First-principles data

monoclinic Bi2GeO5 (Cm, monoclinic) | r²SCAN + SOC | r2SCAN band gap with spin-orbit coupling 2.05 eV [lab value: Bi2GeO5 (orthorhombic, Cmc21): optical gap = 3.35 eV (powder, nanostructure, from absorption edge near 370 nm, nanosheet microflowers, UV-vis diffuse reflectance)]
tetragonal AlMgSc2 (P4/mmm, tetragonal) | r²SCAN | unscreened plasma frequency 4.07 eV | rms Fermi velocity ⟨v_F²⟩^(1/2) 4.42 ×10⁵ m/s | ρλ 13.7 ×10⁻¹⁶ Ω m² | minimum plasma energy ħω_p 4.01 eV | Drude plasma energy (maximum over directions) 4.17 eV | ρ × λ (best axis) 13.2 ×10⁻¹⁶ Ω m²